DFT results

## the reaction IrCp(CO)* → Ir(CO)* + (Cp)* on Ir(111)
rev-vdW-DF2 results
r(Ir···C) of the scissile bond in the transition structure: 2.40 Å
abs(ν_imag) at the TS, rigid slab: 43 cm⁻¹
net Bader charge of the adsorbate at the transition state: -0.19 e
ZPVE correction to the forward barrier height: -0.08 eV